Calculated properties

ωB97X-D3(BJ) gives the transition state of the gas-phase silylation Ir(EtCp)(cod) + SiH4 → Ir(SiH3)(cod) + EtCpH (singlet path, step 2 of 2; EtCpH: 1-ethylcyclopentadiene, cod: 1,5-cyclooctadiene) a r_H–C (bond formed during the reaction) of 1.52 Å and a Mayer bond order of the H–C bond formed in the reaction of 0.40.
ωB97X-D3(BJ) gives the transition state of the gas-phase reaction RuCp2 + Si(OH)4 → Ru(OSi(OH)3)Cp + CpH (singlet path; second reactant: a molecular model of a silanol, in a model with no Si-H; surface modeled: silica) an incipient H–C bond distance of 1.31 Å and a Mayer bond order of the developing hydrogen–carbon bond of 0.57.
ωB97X-D3(BJ) gives the reactant complex of the gas-phase reaction Ru(EtCp)(dmpd) + C6H5OH → Ru(OC6H5)(dmpd) + EtCpH (singlet; second reactant: a molecular model of a phenolic hydroxyl; surface modeled: an oxidised carbon mask, or a resist; EtCpH: 1-ethylcyclopentadiene, dmpd: 2,4-dimethylpentadienyl) a r_H–C (bond formed during the reaction) of 2.69 Å and a Mayer bond order of the H–C bond formed in the reaction of 0.02.
ωB97X-D3(BJ) predicts that the gas-phase reaction Al(CH3)3 + SiH(OSiH3)3 → Al(Si(OSiH3)3)(CH3)2 + CH4 (second reactant: a molecular model of a hydride; surface modeled: silica) has a newly formed H–C bond distance in product 2 of 1.10 Å and a Mayer bond index for the H-C bond formed in the second product of 1.00.
ωB97X-D3(BJ) gives the reactant complex of the gas-phase reaction HfCp2Cl2 + HOSiH2OSiH2OH → Hf(OSiH2OSiH2OH)CpCl2 + CpH (singlet; second reactant: a molecular model of a pair of neighbouring silanols; surface modeled: silica) a r_H–C (bond formed during the reaction) of 3.19 Å and a Mayer bond order of the H–C bond formed in the reaction of 0.00.
ωB97X-D3(BJ) gives the gas-phase reaction Ru(EtCp)(dmpd) + Si(OH)(NH2)3 → Ru(OSi(NH2)3)(EtCp) + Hdmpd (second reactant: a molecular model of a silanol on nitride; surface modeled: silicon nitride; Hdmpd: 2,4-dimethyl-1,3-pentadiene, dmpd: 2,4-dimethylpentadienyl) a newly formed H–C bond distance in product 2 of 1.10 Å and a Mayer bond index for the H-C bond formed in the second product of 0.96.
ωB97X-D3(BJ) gives the exit-channel complex of the protolysis Ir(CH₂CHCH₂)(CO)₃(g) + HI(g) → IrI(CO)₃(g) + CH₃CHCH₂(g) (singlet) a r_H–C (bond formed during the reaction) of 1.10 Å and a Mayer bond order of the H–C bond formed in the reaction of 0.97.
ωB97X-D3(BJ) gives the reactant complex of the gas-phase reaction Al(CH3CH(CH3)O)(CH3)2 + HOSiH2OSiH2OH → Al(OSiH2OSiH2OH)(CH3CH(CH3)O)(CH3) + CH4 (singlet; second reactant: a molecular model of a pair of neighbouring silanols; surface modeled: silica) a r_H–C (bond formed during the reaction) of 3.65 Å and a Mayer bond order of the H–C bond formed in the reaction of 0.00.
ωB97X-D3(BJ) gives the transition state of the gas-phase protolysis Al(CH3CH(CH3)O)(CH3)2 + HCl → Al(CH3CH(CH3)O)(CH3)Cl + CH4 (singlet path) an incipient H–C bond distance of 1.66 Å and a Mayer bond order of the developing hydrogen–carbon bond of 0.20.
ωB97X-D3(BJ) predicts that the transition state of the gas-phase protolysis Pt(MeCp)(CH3)3 + HCl → Pt(MeCp)(CH3)2Cl + CH4 (singlet path, step 1 of 2) has a r_H–C (bond formed during the reaction) of 1.29 Å and a Mayer bond order of the H–C bond formed in the reaction of 0.51.
ωB97X-D3(BJ) gives the transition state of the gas-phase addition MoO2Br2 + HCHO → Mo(HCOO)(OH)Br2 (singlet path, step 1 of 2) a r(H–C) of the scissile bond of 1.10 Å, a H-C Mayer bond order (bond broken by the reaction) of 0.93, a r_H–O (bond formed during the reaction) of 2.25 Å, a Mayer bond order of the H–O bond formed in the reaction of 0.00, a r_C–O (bond formed during the reaction) of 3.16 Å and a Mayer bond order of the C–O bond formed in the reaction of 0.00.
ωB97X-D3(BJ) predicts that the transition state of the gas-phase reaction RuCp2 + C6H5OH → Ru(OC6H5)Cp + CpH (singlet path; second reactant: a molecular model of a phenolic hydroxyl; surface modeled: an oxidised carbon mask, or a resist) has an incipient H–C bond distance of 1.32 Å and a Mayer bond order of the developing hydrogen–carbon bond of 0.55.
ωB97X-D3(BJ) predicts that the entrance-channel complex of the gas-phase Al(CH₃)₃ + SiH₃NHSiH₃ → Al(N(SiH₃)₂)(CH₃)₂ + CH₄ reaction (singlet; second reactant: a molecular model of an imide bridge; surface modeled: silicon nitride) has a r_H–C (bond formed during the reaction) of 2.92 Å and a Mayer bond order of the H–C bond formed in the reaction of 0.00.
ωB97X-D3(BJ) predicts that the transition state of the gas-phase protolysis Ga(CH3)3 + HCl → Ga(CH3)2Cl + CH4 (singlet path) has an incipient H–C bond distance of 1.57 Å and a Mayer bond order of the developing hydrogen–carbon bond of 0.26.
ωB97X-D3(BJ) predicts that the encounter complex in the gas-phase protolytic reaction of Ga(CH₃)₃ with H₂O₂ yielding Ga(CH₃)₂(OOH) and CH₄ (singlet) has a r_H–C (bond formed during the reaction) of 2.22 Å and a Mayer bond order of the H–C bond formed in the reaction of 0.05.
ωB97X-D3(BJ) predicts that the transition state of the gas-phase reaction Ru(C2H5)Cp(CO)2 + Si(NH2)4 → Ru(NHSi(NH2)3)(C2H5)(CO)2 + CpH (singlet path; second reactant: a molecular model of an amino group; surface modeled: silicon nitride) (remark: another of the model's groups binds in the highest saddle, which may lie too low) has an incipient H–C bond distance of 1.31 Å and a Mayer bond order of the developing hydrogen–carbon bond of 0.59.
ωB97X-D3(BJ) gives TS(MoO₂F₂ + HCHO → Mo(HCOO)(OH)F₂, gas-phase addition) (triplet path, step 1 of 2) a r(H–C) of the scissile bond of 1.10 Å, a H-C Mayer bond order (bond broken by the reaction) of 0.93, a r_H–O (bond formed during the reaction) of 2.97 Å, a Mayer bond order of the H–O bond formed in the reaction of 0.00, a r_C–O (bond formed during the reaction) of 2.04 Å and a Mayer bond order of the C–O bond formed in the reaction of 0.27.
ωB97X-D3(BJ) predicts that the saddle point for the gas-phase Rh(CH₂CHCH₂)₃ + SiH₄ → Rh(CH₂CHCH₂)₂(SiH₃) + CH₃CHCH₂ silylation reaction (singlet path) has an incipient H–C bond distance of 1.75 Å and a Mayer bond order of the developing hydrogen–carbon bond of 0.28.
ωB97X-D3(BJ) predicts that the product complex of the gas-phase protolysis Mo(CH2CHCH2)Cp(CO)2 + HCl → MoCpCl(CO)2 + CH3CHCH2 (singlet) has a r_H–C (bond formed during the reaction) of 1.10 Å and a Mayer bond order of the H–C bond formed in the reaction of 0.97.
ωB97X-D3(BJ) predicts that the transition state of the gas-phase protolysis Ir(C2H4)2Cp + HI → Ir(C2H4)2I + CpH (singlet path) has an incipient H–C bond distance of 1.19 Å and a Mayer bond order of the developing hydrogen–carbon bond of 0.73.
ωB97X-D3(BJ) predicts that the saddle point for the gas-phase SiH₃CH₃ + HCl → SiH₃Cl + CH₄ protonolysis reaction (singlet path) has an incipient H–C bond distance of 1.25 Å and a Mayer bond order of the developing hydrogen–carbon bond of 0.50.
ωB97X-D3(BJ) gives the transition state of the gas-phase reaction Hf(MeCp)2(CH3)2 + SiH3OH → Hf(OSiH3)(MeCp)(CH3)2 + MeCpH (singlet path; second reactant: a molecular model of a lone silanol, in its smallest model; surface modeled: silica; MeCpH: 1-methylcyclopentadiene) an incipient H–C bond distance of 1.38 Å and a Mayer bond order of the developing hydrogen–carbon bond of 0.49.
ωB97X-D3(BJ) predicts that the reactant complex of the gas-phase reaction HfCp2Cl2 + B(OH)(OSiH3)2 → Hf(OB(OSiH3)2)CpCl2 + CpH (singlet; second reactant: a molecular model of boron's hydroxyl; surface modeled: silica) has a r_H–C (bond formed during the reaction) of 3.21 Å and a Mayer bond order of the H–C bond formed in the reaction of 0.00.
ωB97X-D3(BJ) predicts that the product complex of the gas-phase protolysis Ru(EtCp)2 + N2H4 → Ru(NH2NH)(EtCp) + EtCpH (singlet; EtCpH: 1-ethylcyclopentadiene) has a r_H–C (bond formed during the reaction) of 1.10 Å and a Mayer bond order of the H–C bond formed in the reaction of 0.90.